First-principles data

r2SCAN ΔSCF on r2SCAN+rVV10 geometries gives a Cl atom (bonded to Si; one of 3 alike) of intact adsorbed Si2Cl6 on (-111)-oriented monoclinic ZrO2 after surface hydroxylation (4.5 × 10¹⁴ OH/cm² in bridging sites) (surface concentration Γ = 0.75 nm⁻²) (remark: not checked against measurements; partly dissociated, with a bond stretched by over 18%; a bond of the surface opens) a Cl 2p3/2 binding energy minus that of Cl bonded to Si in gaseous Si2Cl6 of -2.37 eV, an initial-state term of ΔE_B(Cl 2p3/2) relative to Cl attached to Si in Si2Cl6 gas of -1.47 eV and a Cl 2p3/2 BE shift due to final-state effects, referenced to Cl bound to Si in Si2Cl6 vapor of -0.90 eV. r2SCAN+rVV10 gives the removal of one surface atom as SiF2(g) on initially bare Si(100), with buckled dimers (p(2×2)), after adsorbing 13.5 F per nm² (1.18 nm² cell) (remark: not checked against measurements; a rebuilt layer, which a real surface needn't reach; an upper bound) an E_rem, lowest value among the sites found, any ligands sourced from the surface of 2.26 eV. HSE06-D3(BJ)//r2SCAN+rVV10 gives the reaction N-Al(NH2)(OiPr)* + NH3 → N-Al(NH2)2* + iPrOH (co-reactant's ligand exchange; following N-H* + AlMe2(OiPr) → N-AlMe(OiPr)* + CH4 and then N-AlMe(OiPr)* + NH3 → N-Al(NH2)(OiPr)* + CH4; the grafted Al is bonded to one N and two NH2 of the surface) on β-Si3N4(0001) with NH2 at 6.0 × 10¹⁴ cm⁻² and NH at 6.0 × 10¹⁴ cm⁻² (simulation cell of area 1.50 nm²) (remark: not checked against measurements) an E_rxn (non-interacting reactants to non-interacting products) of 0.93 eV, an overall reaction energy at the most favourable site found (isolated reactants → isolated products) of 0.76 eV, an energy change on going from infinitely separated reactants to surface-bound products, before any desorb of 0.16 eV and a gaseous product desorption energy of 0.77 eV. HSE06 predicts that a near-interface V_O–S complex for SiO2 on Si0.5Ge0.5(001) pseudomorphically strained to Si (in the Si0.5Ge0.5, 0.3 Å away from interface 1) (remark: one site in one model; not checked against measurements) has a passivation reaction energy (negative if exothermic) exchanging atoms with orthorhombic S8 (Fermi level at mid-gap of Si0.5Ge0.5) of -1.88 eV and a passivation reaction energy (negative if exothermic) from H2S, releasing H2 (Fermi level at mid-gap of Si0.5Ge0.5) of -1.46 eV. PBEsol (partly with r2SCAN force constants) + T-matrix gives Pd_C in zinc-blende silicon carbide (charge state +2) (remark: not checked against measurements; the defect's scattering is probably a little low; a charged defect's resonance can depend on the cell's size; from a small supercell, whose images affect the defect strongly) a lowest resonant phonon-scattering frequency, sharp or broad, from the scattering phase shifts of 2.4 THz. RPBE-D3//r2SCAN+rVV10 gives atomic N adsorbed on α-cristobalite SiO2(101) with 4.9 OCH3 per nm² (at an adsorbate coverage of 0.61 per square nanometre) (remark: not checked against measurements; at best metastable, as a reacted form is lower in r2SCAN+rVV10) a binding energy to the surface (negative if bound) of -0.08 eV and an E_ads (vs. ½ N2) of 4.98 eV. HSE06 on r2SCAN geometries predicts that an O atom (bonded to 2 Ga and 1 Zn; 2.62 Å from the defect) at interstitial H (charge -1; as a hydroxyl; nearest metals Zn at 2.5 Å, Zn at 2.6 Å, Zn at 3.0 Å, Ga at 3.0 Å and Zn at 3.2 Å) in amorphous gallium-zinc oxide (1:1 Ga:Zn) (remark: such values missed their lab check; a learned potential made the glass; metals trap two of the electrons) has a ¹⁷O quadrupolar coupling constant C_Q of 5.46 MHz. rev-vdW-DF2 predicts that an ordered monolayer of the carboxylic acid C7H5F9O2 (R-COOH → RCOO* + H*, R = 1H,1H,2H,2H-perfluorohexyl, H* on a surface anion) on uncoated rutile-phase TiO2(110) (Γ = 2.61 molecules nm⁻², 1/cell) (remark: this kind of calculation missed its lab check; sensitive to the slab's thickness) has a SAM thickness (uncoated surface's top atom to molecules' top atom, H atoms excluded) of 6.9 Å. HSE06 at r2SCAN's lattice predicts that Si on Ga's site next to Zn on Ga's site in β-Ga2O3 (C2/m) (charge +1, at a 4-fold site of Ga, C1 symmetry, local vibrational mode: the 2nd highest of 4, mainly a stretch of O-Si) (remark: its lab check passed, but had no case like this) has a harmonic frequency of 884 cm^-1. LAK on r2SCAN geometries predicts that an H atom (of a hydroxyl; nearest O at 0.980 and 2.00 Å; its O has Zn at 1.98 Å (which has 4 O), In at 2.23 Å (6 O)) at interstitial H (charge -1; as a hydroxyl; nearest metals Zn at 2.4 Å, Zn at 2.5 Å, In at 2.7 Å, In at 3.0 Å and Zn at 3.1 Å) in amorphous multicomponent oxide with In, Ga and Zn cations in a mole ratio of 5:1:3 (remark: such values missed their lab check, which had only other elements; a learned potential made the glass; it may ionize in a larger cell; metals trap two of the electrons, and in HSE06 such forms are almost never as stable as charge +1) has a nuclear quadrupole coupling constant C_Q of ²H of 0.249 MHz and an electric field gradient asymmetry parameter of 0.03. RPBE//rev-vdW-DF2 gives HCHO adsorbed on Ir(111) precovered with 7.8 CO per nm² (1.03 nm² cell) (remark: the same calculation in rev-vdW-DF2 missed its lab check on clean surfaces; the layer rearranges into a higher form than its reference, and a lower one may exist; an adsorbed state may be short-lived) an adsorption energy relative to that on the clean surface (positive = destabilized) of 0.70 eV. HSE06 predicts that Br_O in tetragonal barium titanate (#99) (lattice site of multiplicity 1 and Wyckoff letter b, bonded to 2 Ti, bond lengths averaging 2.05 Å) (remark: the perfect host is probably unstable at 0 K; a further charge may be stable; this method missed its lab check) has a highest thermodynamically stable charge state of 1 e and a lowest value of q among the stable charge states of 0.00 e. r2SCAN gives H interstitial in an amorphous In-Si mixed oxide (In:Si = 14:1 by moles of metal) (realization no. 4 of the 152-atom cell, electron chemical potential at the CBM, atomic reference ½H2) (remark: a learned potential made the glass; not checked against measurements; the trap may ionise in a larger cell; includes a lasting rearrangement of the glass) a lowest formation energy over all sites for a hydroxyl next to two trapped electrons at charge -1 of 0.61 eV. HSE06 gives Cu_Ge in rutile germanium dioxide (#136) (charge -2, spin 1/2, about C2h symmetry, nucleus: Ge with 6 O at 1.80 to 1.93 Å, 2.83 Å from the atom with the most spin, mean of 2 alike) a ⁷³Ge NQCC (eQV_zz/h) of -30.3 MHz, an asymmetry parameter η of 0.15, an atomic spin population (Voronoi partitioning) of 0.000 electrons and a s contribution to the site's PAW-sphere spin magnetisation of -0.001 electrons. PBEsol on rescaled r2SCAN geometries gives a free-standing 0.62 nm thick (110) film of CoSi (P213) (12 atomic layers, both faces Si-terminated and cut 0.58 Å above the next Co/Si layer, with 3.7 F atoms/nm² adsorbed in an ordered layer on the top face) (remark: this method missed its lab check on elements' work functions) a mean work function φ (upper and lower surfaces) of 5.12 eV. r2SCAN gives an N vacancy near the interface of SiO2 on Si3N4 (model 2) (4.9 Å into a-Si3N4 from interface 2, 3 Si neighbors, E_F = E_VBM(a-Si3N4), N2 molecule reference) (remark: one site in one model; not checked against measurements) a formation energy of the +1 charge state of 1.98 eV and a formation energy of the -1 charge state of 5.40 eV. rev-vdW-DF2 predicts that PH3 adsorbed on Al/Cu-terminated η2-CuAl(001) (axes b < c < a) has a change in zero-point energy upon adsorption of 0.06 eV, a Bader charge on the adsorbate (net) of -0.12 e, a work function shift on adsorption at 1 adsorbate per 1.23 nm² of -0.50 eV and a harmonic ν_max of the adsorbate of 2340 cm^-1. DD-PBE0 on r2SCAN geometries gives interstitial Rh in amorphous GeS2 (charge q = +1, average of all cells) (remark: not checked against measurements; a learned potential made the glass; the guest binds to a flaw of the glass in some cells; the glass settles at the lowest site, which raises the barrier) an E_m for migration 10 Å away from the lowest-energy site of 2.29 eV. r2SCAN gives an O atom (bonded to 3 In and 1 Zn; 3.41 Å from the defect) at an O vacancy (charge +2; the missing O was bonded to 1 In, 1 Ga and 1 Zn; nearest metals Zn at 1.8 Å, Ga at 2.0 Å, In at 2.6 Å, In at 3.3 Å and In at 3.4 Å) in amorphous In-Ga-Zn oxide (In:Ga:Zn = 3:1:2) (remark: such values missed their lab check; a learned potential made the glass; the structure isn't a minimum in HSE06) a ¹⁷O quadrupolar coupling constant C_Q of 4.07 MHz and an electric field gradient asymmetry parameter of 0.45. r2SCAN+rVV10 predicts that MoO2Cl2 adsorbed on fluorinated wurtzite ZnO(0001), with 5.6 bridging F per nm² (molecularly adsorbed at 0.92 per nm²) (remark: the slab has an unscreened polarization field; a bond of the surface opens) has a closest bonding distance of adsorbate Cl to surface Zn of 2.43 Å, a closest bonding distance of adsorbate O to surface Zn of 2.09 Å, a closest bonding distance of adsorbate Mo to surface F of 1.96 Å, a largest adsorption-induced change in Mo-Cl bond length of 0.176 Å and a largest adsorption-induced change in Mo-O bond length of 0.048 Å. B2GP-PLYP-D3(BJ)//ωB97X-D3(BJ) gives the gas-phase ion-pair formation e⁻ + SiCl2(NMe2) → SiCl2⁻ + NMe2⁺ (rearranged) + e⁻ (remark: not checked against measurements) a thermodynamic threshold (T = 0 K) of 6.90 eV. r2SCAN gives Ge_Ir in tetragonal iridium oxide (#136) a partial charge on germanium from Bader analysis of 2.52 e, an atomic magnetic moment of germanium of 0 μB, an Ω_rel of -3.6 Å3 and a minimum Ge-O distance of 1.91 Å. r2SCAN+rVV10 predicts that a neutral N atom on Si's site in clean Si(001)-(2×1) surface, ε_xx = ε_yy = −3.0% (surface supercell of 2.22 nm²) (remark: includes a rearrangement of the surface; the dopant has lost some of that site's bonds) has an average nitrogen–host bond length (nitrogen in the second atomic layer) of 1.81 Å. HISS predicts that the (Sn_Ge–N_Ge) defect complex in alpha-germanium (spin-polarized, total moment 1 μB at charge state 0 and 0 μB at charge state -1) has a mass-weighted displacement ΔQ between charge states 0 and -1 of 6.87 amu^½ Å and a ΔR_max between charge states 0 and -1 of 0.91 Å.